Calculated properties

Formula, Space group, Functional, Result
TlAgMg2S4, I-42m, r2SCAN meta-GGA, in-plane electron effective mass m*ab 0.24 m0; electron m* (∥ c) 0.30 m0
Na2SbAsTe4, P2/m, r2SCAN+rVV10, electron effective mass along the b axis 0.11 m0; me*[100] 0.14 m0; me* (⊥ ab) 0.63 m0
Mn3TiSb2(PO4)6, P1, r2SCAN+U, electron effective mass at 10° from [011] 2.2 m0; electron effective mass at 12° from [110] 4.6 m0; electron effective mass at 8° from [101] 10 m0
InCm2SbO7, Imma, r2SCAN meta-GGA, electron effective mass along the b axis 0.32 m0; electron m* (∥ c) 0.33 m0; me*[100] 0.34 m0